Calculated properties

crystal & symmetry & functional & theoretical E$_{g}$ in the Hubbard-I limit (zero or 4f-level-limited) [eV] \\
\hline
EuLu2O4 & Pnma & PBEsol with Hubbard-I f levels & 1.9 \\
GdAu2 & I4/mmm & PBEsol with Hubbard-I f levels & 0.00 \\